* the gas-phase reaction MgMe2 → MgMe + Me: PBE0-D3(BJ) reactant Mg-C distance to the leaving group 2.087 Å, overall Wiberg-Mayer bond order between the leaving ligand and the rest of the complex 0.49, compliance-based force constant of the bond that breaks 159 N/m, Bader charge of the leaving ligand in the reactant -0.78 e, electronic bond dissociation energy without fragment relaxation 302 kJ/mol
* the gas-phase reaction Mg(C5Me5)2 → Mg(C5Me5) + C5Me5: PBE0-D3(BJ) reactant Mg-C distance to the leaving group 2.298 Å, overall Wiberg-Mayer bond order between the leaving ligand and the rest of the complex 0.28, Bader charge of the leaving ligand in the reactant -0.85 e, electronic bond dissociation energy without fragment relaxation 337 kJ/mol
* gas-phase reaction Mg(CF3)2 → Mg(CF3) + CF3: PBE0-D3(BJ) reactant Mg-C distance to the leaving group 2.140 Å, overall Wiberg-Mayer bond order between the leaving ligand and the rest of the complex 0.42, compliance-based force constant of the bond that breaks 151 N/m, Bader charge of the leaving ligand in the reactant -0.80 e, electronic bond dissociation energy without fragment relaxation 282 kJ/mol
* gas-phase reaction MgCpEt → MgCp + Et: PBE0-D3(BJ) reactant Mg-C distance to the leaving group 2.092 Å, overall Wiberg-Mayer bond order between the leaving ligand and the rest of the complex 0.60, compliance-based force constant of the bond that breaks 154 N/m, Bader charge of the leaving ligand in the reactant -0.75 e, electronic bond dissociation energy without fragment relaxation 275 kJ/mol
* gas-phase reaction Mg(CF3)Cl → MgCl + CF3: PBE0-D3(BJ) reactant Mg-C distance to the leaving group 2.133 Å, overall Wiberg-Mayer bond order between the leaving ligand and the rest of the complex 0.45, compliance-based force constant of the bond that breaks 154 N/m, Bader charge of the leaving ligand in the reactant -0.80 e, electronic bond dissociation energy without fragment relaxation 284 kJ/mol